Computed values

## Sb substituting for Si at the coincidence interface of Pnma NiSi(010) with Ta-terminated WC-type TaN(0001), one solute atom per 1.42 nm², matched at 5:19 surface cells, rotated by 7.4°, TaN strained by 3.5% and -3%
RPBE results
remark: not checked against measurements; an idealized interface, with no sites tried inside the TaN
solute binding energy at the most stable site relative to a substitutional site in bulk NiSi, negative if bound: -0.44 eV

## chlorine substituted for silicon at the (101) twin boundary in MnP-structured NiSi, Si substitutional site, 2.6 Å off the boundary plane, 1 solute/1.01 nm²
r2SCAN results
remark: not checked against measurements
energy change on moving the solute from a substitutional site in bulk NiSi to the segregation site: -0.18 eV